Computed values

With r2SCAN meta-GGA, we obtain for LaPdIn2 in Cmcm a temperature coefficient of resistance (TCR) at 300 K of 0.34 % per K, a specific electrical resistance at 77 K of 17 μΩ-cm, a ρ_wire (8 nm, 300 K, best of three axes) of 87 μΩ-cm, a current-weighted carrier mean free path ℓ (300 K) of 2.7 nm, a transport relaxation time τ_tr (Drude model, 300 K) of 5.8 fs and an electronic thermal conductivity from the Wiedemann–Franz law at 300 K of 9.4 W m-1 K-1.

With HSE06+SOC, we obtain for conduction-band electrons in Ba3CaGe2O8 in P-3m1 a (PF/τ)_max (300 K) of 2.6 ×10¹⁰ W/(m K² s), a (PF/τ)_max (600 K) of 7.2 ×10¹⁰ W/(m K² s) and a (PF/τ)_max (900 K) of 13 ×10¹⁰ W/(m K² s).

Calculations on holes in Ba5Cd2Sb4O2 in C2/m with HSE06+SOC yield a Seebeck coefficient α for a doping density of 1e+18/cm³ at 300 K of 438 uV/K, a Seebeck coefficient α for a doping density of 1e+19/cm³ at 300 K of 246 uV/K, a Seebeck coefficient α for a doping density of 1e+20/cm³ at 300 K of 90 uV/K and a Seebeck coefficient α for a doping density of 1e+21/cm³ at 300 K of 25 uV/K.

Calculations on SmBi2O4Cl in P4/mmm with r2SCAN meta-GGA yield a ⟨ħω_LO⟩ of 46 meV.